- Ti3VC2P2 (P-3m1), +3.6% uniaxial strain along [0001]: r2SCAN unit-cell parameter a 3.120 Å, c-axis lattice parameter 23.38 Å, theoretical density 4.727 g cm⁻³, mean distance to the closest neighbouring atom 2.227 Å, shortest V–neighbor distance in the first coordination shell 2.111 Å, longest V–X distance (X = first-shell neighbor) 2.111 Å
- Gd4PtHg2Ga (Pmmm), -0.75% uniaxial strain along [010]: SevenNet-l3i5 (machine-learned potential) lowest Γ-point phonon frequency excluding acoustic modes (imaginary reported as negative) 13.43 1/cm
- Al1 Ga1 Se2 (P$\bar{6}$m2, #187), biaxial ε$_∥$ = -1%, (0001) plane: MACE-MPA-0+D3(BJ) (machine-learned potential) V/N 24.4 Å³/atom
- caesium hexafluoroiridate(IV) (Fm$\bar{3}$m, #225): SevenNet-0 (machine-learned potential) (remark: without LO-TO splitting) highest optical phonon frequency at Γ 552 1/cm